First-principles data

At the ωB97X-D3(BJ) level, the reactant complex of the gas-phase abstraction Rh(Me-amd)(CO)2 + NH2 → Rh(CH3NC(CH3)NCH2)(CO)2 + NH3 (doublet; Me-amd: N,N'-dimethylacetamidinate) shows a length of the C–H bond that is cleaved in the reaction of 1.10 Å, a MBO of the C–H bond that breaks in the reaction of 0.94, a r_N–H (bond formed during the reaction) of 2.85 Å and a N-H Mayer bond order (bond formed by the reaction) of 0.00.
At the ωB97X-D3(BJ) level, the transition state of the gas-phase abstraction Al(CH3CH(CH3)O)(CH3)2 + CF3 → Al(CH3CH(CH3)O)(CH2)(CH3) + CHF3 (via the spin-doublet route) shows a length of the breaking C–H bond of 1.29 Å, a Mayer bond order (MBO) of the C–H bond being broken of 0.61, an interatomic distance R(C-H) of the incipient bond of 1.42 Å and a MBO of the forming C–H bond of 0.42.
At the ωB97X-D3(BJ) level, the gas-phase abstraction Mo((CH3)3CN)2Cl2 + CH3 → Mo(CH3C(CH2)(CH3)N)((CH3)3CN)Cl2 + CH4 shows a r(C–H) of the reacting bond in the first reactant of 1.10 Å, a Mayer's bond order for the reacting carbon-hydrogen bond in the first-listed reactant of 0.97, a q_Hirshfeld(Mo) in the first reactant of 0.70 e and a Hirshfeld charge q(C) at the first reactant's reaction site of -0.11 e.
According to ωB97X-D3(BJ), the reactant complex of the gas-phase abstraction Ru(EtCp)2 + F → Ru(cyclo[C(CH2CH2)CHCHCHCH])(EtCp) + HF (doublet state) has a length of the C–H bond that is cleaved in the reaction of 1.10 Å, a MBO of the C–H bond that breaks in the reaction of 0.96, a r_F–H (bond formed during the reaction) of 2.41 Å and a F-H Mayer bond order (bond formed by the reaction) of 0.03.